At the HSE06 level, a Nb–vacancy defect pair (Nb_Hf–V_O) in monoclinic HfO2 [P2_1/c] (charge +2, spin 1/2, on the O site with 3 Hf at a mean 2.08 Å, about C1 symmetry, nucleus: Nb with 6 O at 1.92 to 2.24 Å, part of the defect and with the most spin) (remark: not checked against measurements) shows a quadrupole coupling eQVzz/h of ⁹³Nb of 80.1 MHz and a field-gradient asymmetry η of 0.86.
According to PBEsol on HSE06 geometries, a La–Nb defect pair (La_Zr–Nb_Zr) in monoclinic ZrO2 (charge -1, spin 1/2, about C1 symmetry, nucleus: Nb with 7 O at 1.98 to 2.29 Å, part of the defect and with the most spin) (remark: not checked against measurements) has a quadrupole coupling eQVzz/h of ⁹³Nb of -101 MHz.
According to PBEsol on HSE06 geometries, a Nb-on-Al substitution (Nb_Al) in alpha-Al2O3 (charge +1, spin 1/2, about C1 symmetry, nucleus: Nb with 6 O at 1.90 to 2.09 Å, part of the defect and with the most spin) (remark: not checked against measurements) has a quadrupole coupling eQVzz/h of ⁹³Nb of -90.5 MHz.